Computed values

## monoclinic AlGaLa2S6 (No. 12)
DFT (LDA) results
mean S-site bond distance (CN = 2): 2.388 Å

## monoclinic VTaS5 (No. 12)
DFT-PBEsol results
mean S-site bond distance (CN = 2): 2.266 Å

## monoclinic VTa3S10 (No. 8)
DFT-PBEsol results
mean S-site bond distance (CN = 2): 2.331 Å